Calculated properties

| Compound | Symmetry | experiment | Theory | Birefringence | Index of refraction (n) |
|---|---|---|---|---|---|
| Ta4Ca5O15 | P-3c1 | - | r2SCANh, of the electrons alone, at long wavelengths | 0.075 | 2.015 |
| tetragonal GaAgS2 | - | size of the birefringence 0.053 (single crystal, negative uniaxial), refractive index 2.4 (chalcopyrite, mid-infrared) | r2SCANh, of the electrons alone, at long wavelengths | 0.057 | 2.407 |
| VLiO3 | P21/c | - | r2SCAN, of the electrons alone, at long wavelengths | 0.167 | 1.896 |
| Au2LuTlBr6 | P1 | - | HSEsol, of the electrons alone, at long wavelengths | 0.165 | 1.916 |
| AuAgICl | Cc | - | HSEsol, of the electrons alone, at long wavelengths | 0.286 | 2.021 |
| Sr4Be2GeSi3O14 | Cm | - | r2SCAN, of the electrons alone, at long wavelengths | 0.027 | 1.695 |
| NbVO5 | P21/c | - | r2SCAN+U, of the electrons alone, at long wavelengths | 0.046 | 2.194 |
| LaSbS3 | P21/c | - | r2SCANh, of the electrons alone, at long wavelengths | 0.331 | 2.756 |